We ran hybrid DFT (HSE06) on CrUO4 (space group Pbcn) and found that its calculated direct band gap is 3.32 eV.